DFT results

We ran r2SCAN+rVV10 on the reaction Si-H + H2S → Si-SH + H2 of one molecule with one Si-H bond in amorphous SiN:H containing 20 at.% hydrogen (modeled as Si44N62H26) (at one 1.48 Å bond picked for a low product, with the attacked Si bonded to 1 H and 3 N, and the leaving H to 1 Si, with the molecule beside it, before it reacts) (remark: the glass is a bond-switching model) and found that its distance from the attacked Si to the leaving H is 1.48 Å, its distance from the attacked Si to the molecule's S is 4.34 Å, its distance from the molecule's S to the transferred H is 1.35 Å and its distance from the leaving H to the transferred H is 3.90 Å. When the reaction Si-H + HBr → Si-Br + H2 of one molecule with one Si-H bond in Si36N22C28H54 model of a-SiCN:H at 39 at% H (at one 1.5 Å bond picked for a low transition state, with the attacked Si bonded to 1 H, 2 N and 1 C, and the leaving H to 1 Si, with the molecule beside it, before it reacts) is calculated with r2SCAN+rVV10 (remark: the glass is a bond-switching model), the distance from the attacked Si to the leaving H is 1.53 Å, the distance from the attacked Si to the molecule's Br is 4.18 Å, the distance from the molecule's Br to the transferred H is 1.47 Å and the distance from the leaving H to the transferred H is 1.46 Å. We ran r2SCAN+rVV10 on the reaction Si-H + HF → Si-F + H2 of one molecule with one Si-H bond in hydrogenated amorphous silicon carbonitride (SiCN:H) with 21% H (modelled as Si46N32C26H28) (at one 1.49 Å bond picked as typical, with the attacked Si bonded to H at 1.49, N at 1.81, C at 1.94 and C at 2.13 Å, and the leaving H to 1 Si, with the molecule beside it, before it reacts) (remark: the glass is a bond-switching model) and found that its distance from the attacked Si to the leaving H is 1.49 Å, its distance from the attacked Si to the molecule's F is 5.55 Å, its distance from the molecule's F to the transferred H is 1.15 Å and its distance from the leaving H to the transferred H is 5.57 Å.